Computed values

Compound, System, Method, Remark, Result
clean Si(001)-2×1, "band of the Si-N stretch of NH2 bonded to Si (mixed with the motion of the slab's own bonds; one mode per cell) at the reacting site after the step NH3(g) → NH2* + H* (at the two atoms of one dimer (bare Si and bare Si)), 2.4 nm² cell", r2SCAN+rVV10, "not checked against measurements; this method's intensities are noisy on Si and Ge, and weak ones by twofold or more; the product may have lower forms", IR band intensity per simulation cell (electric field along the surface normal) 13 km/mol
"AlN(10-10), with one NH2 on each top Al and one H on each top N", "band of the torsion of CH3 bonded to N (mixed with the torsion of CH3 bonded to C; one mode per cell) at the reacting site after the step N-H* + Hf(NEtMe)4 → N-Hf(NEtMe)3* + HNEtMe, 0.9 nm² cell", rev-vdW-DF2, "not checked against measurements; the product may have lower forms; less sure, as it couples to atoms that were held", IR band intensity per simulation cell (electric field along the surface normal) 0.0 km/mol
"dried amorphous SiO2, with strained, exposed Si and 1.4 free OH per nm²", "band of the bend of OH bonded to Si (mixed with the Si-O stretch of OH bonded to Si; one mode per cell) at the reacting site before the step O-H* + HfCl4 → O-HfCl3* + HCl, 1.5 nm² cell", DFT-PBEsol, "not checked against measurements; one small patch, and a learned potential made the glass; rough, from few k-points", "IIR per cell (in-plane, x + y) 280 km/mol"
β-Si3N4(0001) functionalized with NH2 at 6.0/nm² and NH at 6.0/nm², "band of the wag of NH2 bonded to Hf and Si (the 3rd highest in wavenumber of 3 such; one mode per cell) at the reacting site before the step N-HfCl3* + NH3 → N-HfCl2(NH2)* + HCl (earlier: HfCl4 binds at N-H and loses Cl as HCl), cell area 1.5 nm²", rev-vdW-DF2, "not checked against measurements; less sure, as it couples to atoms that were held", IR band intensity per simulation cell (electric field along the surface normal) 12 km/mol
hydroxyl-terminated α-Al2O3(0001) (15.3 μ-OH/nm²), "band of the O-H stretch of OH bonded to two Al (the lower in wavenumber of 2 such; 3 modes per cell) at the reacting site before the step O-H* + MoF6 → O-MoF5* + HF, cell area 1.4 nm²", r2SCAN+rVV10, not checked against measurements, IR band intensity per simulation cell (electric field along the surface normal) 23 km/mol
bare Ru(0001), "band of the Ru-S stretch of S bonded to C and three Ru (mixed with the skeletal bend at Ru bonded to 9 Ru and S; skeletal bend at S bonded to C and three Ru; the higher in wavenumber of 2 such; one mode per cell) at the reacting site after the step EtSH → SEt* + H* (EtSH dissociates at a bond to H), 1.0 nm² cell", DFT-PBEsol, not checked against measurements; the product may have lower forms, IR band intensity per simulation cell (electric field along the surface normal) 0.0 km/mol
"Ge(100)-(2×1) with 0.5 ML OH and 0.5 ML H (one of each on every dimer, OH all on one side of the row)", "band of the skeletal bend at Hf bonded to three N and O (mixed with the motion of the slab's own bonds; Hf-O stretch of O bonded to Ge and Hf; one mode per cell) at the reacting site after the step O-H* + Hf(NEtMe)4 → O-Hf(NEtMe)3* + HNEtMe, cell area 1.3 nm²", DFT-PBEsol, not checked against measurements; the product may have lower forms, IR band intensity per simulation cell (electric field along the surface normal) 1.6 km/mol
hydroxylated (-111) face of monoclinic-phase HfO2 with singly coordinated OH at 2.3 nm⁻² and bridging OH at 2.3 nm⁻², "band of the O-H stretch of hydrogen-bonded OH bonded to two Hf (the lower in wavenumber of 2 such; one mode per cell) at the reacting site after the step O-H* + Hf(OMe)4 → O-Hf(OMe)3* + MeOH, cell area 1.3 nm²", r2SCAN+rVV10, not checked against measurements; the product may have lower forms, IR band intensity per simulation cell (electric field along the surface normal) 17 km/mol